Si₄GeC₂Sn (space group Cm)
functional: DFT (PBE)
average distance from C to its 4 nearest neighbors: 2.131 Å